Simulation summary

Formula	Space group	Case	Functional	Remark	Result
gas-phase reaction AuMe3(CNMe) → AuMe3 + CNMe	-	CNMe: methyl isocyanide	a collision-limit estimate on CCSD(T)//PBE0-D3(BJ)	not checked against measurements	log10 of an upper bound on the high-pressure rate constant in s⁻¹ at 200 °C 3.4; log10 of an upper bound on the high-pressure rate constant in s⁻¹ at 300 °C 6.0; log10 of an upper bound on the high-pressure rate constant in s⁻¹ at 400 °C 7.8
amorphous indium gallium zinc oxide with an atomic ratio of In:Ga:Zn = 1:2:1	-	H atom (of a hydroxyl; nearest O at 0.970 and 2.05 Å; its O has Ga at 1.87 Å (which has 4 O), Zn at 2.02 Å (4 O)) at interstitial H (charge +1; as a hydroxyl; nearest metals Ga at 2.5 Å, Zn at 2.5 Å, Zn at 2.6 Å, In at 2.8 Å and Ga at 3.0 Å)	LAK on r2SCAN geometries	such values missed their lab check, which had only other elements; a learned potential made the glass	C_Q(²H) 0.278 MHz; quadrupole asymmetry parameter η 0.06
C₂H₄ on CO-precovered Ir(211) (4.4 CO/nm²)	-	1.82 nm² cell	optB88-vdW//rev-vdW-DF2	the same calculation in rev-vdW-DF2 missed its lab check on clean surfaces	surface binding energy of the adsorbate, Eb (negative if bound) -1.68 eV
the reactant complex of the gas-phase abstraction Ir(MeCp)(chd) + F → Ir(cyclo[CH2CHCHCHCHCH])(MeCp) + HF	-	doublet; chd: 1,3-cyclohexadiene	ωB97X-D3(BJ)	-	C–H separation for the bond that undergoes scission in the reaction 1.10 Å; Mayer bond order of the C–H bond broken in the reaction 0.92; r_F–H (bond formed during the reaction) 2.20 Å; MBO(F–H) for the bond formed during the reaction 0.00
bare, unpassivated (101̄0) GaN	-	surface Ga atom (bonded to 4 N, and to Al of the adsorbate; 1.1 Å below the adsorbate-free surface's top heavy atom) beside reacted AlCl3 (split into AlCl2 (on Ga and N) and Cl (on Ga)), coverage 1.01 per nm²	r2SCAN on r2SCAN+rVV10 geometries	other products may be lower	Bader charge on Ga in the ground state 1.56 e; net Bader charge of the core-ionized gallium atom, core-hole charge included 1.88 e
splitting of chemisorbed AlClF into adsorbed AlCl and a fluorine adatom on Al-terminated NiAl(100)	-	-	optB88-vdW//rev-vdW-DF2	the same calculation in rev-vdW-DF2 missed its lab check	activation energy from the adsorbed reactant 0.35 eV
uncoated wurtzite-phase ZnO (101̄0)	-	ordered monolayer of the phosphonic acid C12H11O3P (R-PO(OH)2 → RPO3H* + H*, R = biphenyl-4-yl, H* on a surface anion), 3.98 molecules per nm², 2 per cell	r2SCAN+rVV10 on rev-vdW-DF2 geometries	not checked against measurements; protons moved, so the layer isn't quite the equation's product	reaction energy per molecule relative to the uncoated surface and gas-phase molecules (negative = favorable) -3.87 eV
Si-Si bond cleavage in SiH₂F-SiH₃ (a cluster model of silicon) by F⁻ in aqueous solution	-	3 further explicit waters, etchant at 1 mol/L, associative path	LC-ωPBE-D3(BJ)/SMD//B3LYP-D4	this method missed its lab check; the change with temperature is unreliable; rough, as its top isn't a saddle	log10 of the reaction rate per bond in 1/s from the Eyring equation at 80 °C with 1 M etchant -0.8
AlH(N(CH3)2)2 adsorbed on Al-terminated D023-ZrAl3(110)	-	-	detailed balance with unit sticking on optB88-vdW//rev-vdW-DF2	the same calculation in rev-vdW-DF2 missed its lab check on binding energies	log10 of the desorption rate constant in s⁻¹ at 200 °C -11.6; log10 of the desorption rate constant in s⁻¹ at 300 °C -6.2; log10 of the desorption rate constant in s⁻¹ at 400 °C -2.4
α-Al2O3	R-3c	Te on O's site, net spin 1 μB at charge +1 and 0 μB at charge 0	r2SCAN meta-GGA	such energies were too low in their lab check	classical (Franck-Condon) emission energy for radiative electron capture at charge +1 2.81 eV; vertical electron photoionization energy of the defect in charge state 0 5.39 eV; vertical emission energy for recombination of a valence band hole with the defect in charge state 0 1.76 eV; E_abs for hole photoemission to the valence band from q = +1 (vertical) 4.34 eV
amorphous InGaZnO4	-	O atom (bonded to 3 In; 2.95 Å from the defect) at interstitial H (charge -1; as H on metal; nearest metals Zn at 1.6 Å, In at 1.9 Å, Zn at 2.5 Å, Ga at 3.5 Å and Ga at 3.5 Å)	r2SCAN meta-GGA	such values missed their lab check; a learned potential made the glass; usually not the lowest form at this charge	oxygen-17 quadrupolar coupling C_Q 5.59 MHz; quadrupole asymmetry parameter η 0.16
bixbyite In2O3	Ia-3	C on O's site next to interstitial H, net spin 1 μB at charge 0 and 0 μB at charge -1	HISS	one charge is never the lowest (negative U); this method missed its lab check	acceptor ionization energy (-1/0) 2.82 eV; (-1/0) charge transition level below the CBM 0.73 eV
diamond(100)-(2×1), with one H on each dimer atom, after adsorbing 4.0 HCl per nm²	-	reaction HCl(g) → HCl(surface, split or whole), 1.01 nm² cell	HSE06//r2SCAN+rVV10	r2SCAN+rVV10 missed its lab check on metals; a rebuilt layer, which a real surface needn't reach	mean ΔE_rxn from zero up to this coverage 0.24 eV; avg. reaction energy, initial coverage 3.0 nm⁻², final coverage as stated -0.11 eV
4H-SiC	P6₃mc	complex of B replacing Si and a C antisite on the Si site (BSi–CSi), 4H polytype, charge +1, on the Si site with 4 C at 1.88 to 1.89 Å	r2SCAN meta-GGA	such values missed their lab check	initial-state C 1s BE shift vs. pristine bulk (one atom, 1.5 Å from defect center) 2.92 eV; initial-state C 1s BE shift vs. pristine bulk (one atom, 1.7 Å from defect center) 4.19 eV; initial-state ΔEB(C 1s), defective minus perfect crystal, for a single atom 2.1 Å from the defect centre (lower signed value of 2 site types there) 0.55 eV; C 1s BE(defective) − BE(pristine), initial state only, single atom, higher-valued of 2 kinds of site at 2.1 Å from the defect centre 0.65 eV; initial-state ΔEB(C 1s), defective minus perfect crystal, for a single atom 2.4 Å from the defect centre (lower signed value of 2 site types there) 1.25 eV; C 1s BE(defective) − BE(pristine), initial state only, single atom, higher-valued of 2 kinds of site at 2.4 Å from the defect centre 1.35 eV
a-SiO₂ (4.1 Si-CH₃/nm²)	-	etch step (*O)2Si(CH3)2 + HF(g) + NH3(g) → (*O)SiF(CH3)2 + *OH + NH3(g) (HF breaking the Si-O back bond, with NH3 as the proton's relay), at the Si that starts bonded to O at 1.64, O at 1.65, C at 1.84 and C at 1.85 Å, whose 1.64 Å bond breaks, 1.45 nm² cell	HSE06-D3(BJ)//r2SCAN+rVV10 with a ωB97M-V cluster correction	not checked against measurements; may include the release of crowding strain; one patch of a glass that a learned potential made; one site of one small amorphous model	ΔE_rxn with reactants and products at infinite separation -0.39 eV; ΔE (separated reactants → adsorbed products) -0.99 eV
initially clean Ru(101̄0) after adsorption of 4.4 S atoms per nm²	-	removal of one surface atom as Ru(g), 0.92 nm² cell	RPBE//r2SCAN+rVV10	not checked against measurements; an upper bound; its electronic state is in doubt; r2SCAN+rVV10's magnetism here may be an artefact	removal energy at the easiest site found, with any ligands taken from the surface 6.53 eV
HfZrO4	Pc	La on Zr's site next to Y on Zr's site, polar orthorhombic phase, Hf and Zr in alternate (001) planes, charge -1, spin 1/2, about C1 symmetry, nucleus: O with 1 Zr at 2.12 Å, 2 Hf at 2.13 to 2.24 Å and 1 La at 2.44 Å, 4.64 Å from the atom with the most spin	r2SCAN on HSE06 geometries	this charge is never the stable one	eQV_zz/h at the ¹⁷O nucleus -1.51 MHz; site spin magnetisation (Voronoi-cell integration) 0.024 electrons
the reaction HCOOH* → HCO* + OH* on Mo(110) precovered with 1.1 PhMe per nm²	-	1.75 nm² cell	rev-vdW-DF2	-	transition-state C–O bond length for the bond being broken 1.76 Å; ν_imag of the transition state (magnitude, slab frozen) 357 cm-1; net adsorbate charge at the transition state from Bader analysis -1.18 e; zero-point vibrational energy correction to the forward reaction barrier -0.08 eV
Al₂O₃-on-Al₀.₂₅Ga₀.₇₅N heterostructure with (0001) substrate orientation	-	Al atom (bonded to 4 N at 1.89 to 1.92 Å; 3.7 Å from the defect's centre; 4.1 Å into the Al0.25Ga0.75N from the interface at the N face (000-1) of Al0.25Ga0.75N) at interstitial H (charge +1; 5.4 Å into the Al0.25Ga0.75N from the interface at the N face (000-1) of Al0.25Ga0.75N) in a stack	r2SCAN ΔSCF on HSE06 geometries	atoms' shifts narrowly missed their lab check; one small model of the interface; the glass has partly ordered; the frozen core made Al's shifts 12% off in test molecules	Al 2p CLS vs. the mean BE in the defect-free Al₀.₂₅Ga₀.₇₅N interior 0.44 eV
monoclinic Ga₂O₃	-	complex of In replacing Ga and the O self-interstitial (In(Ga)–Oᵢ), charge -1, spin 1/2, on the Ga site with 6 O at a mean 2.00 Å, about C1 symmetry, nucleus: Ga with 5 O at 1.85 to 2.10 Å, 2.1 Å from the atom with the most spin, mean of 2 alike	PBEsol on HSE06 geometries	this charge is never the stable one	⁶⁹Ga quadrupole coupling constant -22.1 MHz; site spin magnetisation (Voronoi-cell integration) -0.006 electrons
C1 W1	P6̄m2	WC-type structure, in tension along [0001], other stresses relaxed	RPBE	the same calculation in r2SCAN missed its lab check; in r2SCAN an instability sets in before the peak	ideal strength in tension (first peak of the true stress vs. strain curve) 100.9 GPa
gas-phase proton-transfer reaction MoOCl₃ + N₂H₄ → MoO(NH₂NH)Cl₂ + HCl	-	-	CCSD(T)//ωB97X-D3(BJ)	the same calculation in ωB97M-V missed its lab check on activation energies; its basis overbinds saddles with such heavy atoms, so the barrier is probably too low	activation enthalpy ΔH‡ at 298 K for the doublet pathway from isolated reactants -29.0 kJ mol⁻¹
amorphous In-Ga oxide (In:Ga = 1:5)	-	O atom (bonded to 3 Ga; 2.77 Å from the defect) at an O vacancy holding one H (charge +1; as H on metal; the missing O was bonded to 3 Ga; nearest metals Ga at 1.7 Å, Ga at 2.1 Å, Ga at 2.2 Å, Ga at 3.4 Å and Ga at 3.6 Å)	r2SCAN meta-GGA	not checked against measurements; a learned potential made the glass; the structure isn't a minimum in HSE06; without the cell's charged background, about 0.2 eV higher per unit of positive charge; with the core hole its sign may differ	O 1s binding energy shift without final-state effects, relative to the O average in the defect-free film 0.28 eV; change in the atom's initial-state O 1s binding energy on introducing the defect 0.22 eV
F in an interstitial site at the coincidence boundary between TiSi₂(001) (C54 phase) and TiN(111) (N-terminated)	-	one solute atom per 1.38 nm², matched at 7:19 surface cells, rotated by 4.2°, TiN strained by -3.1% and -3.6%, with a the shortest axis and c the longest	r2SCAN meta-GGA	this method missed its lab check; an idealized interface, with no sites tried inside the TiN; on the faces it's nearly two separate defects; the fracture surfaces are metastable; may depend strongly on the coverage; the host has moments that may be an artifact; the conductor would break within itself first	Rice-Wang embrittlement energy per solute atom, signed negative for embrittlers and positive for cohesion enhancers, solute ending up on the TiN fracture surface -0.97 eV; change in ideal work of separation per unit area on solute segregation, solute remaining on the TiN surface -0.11 J/m2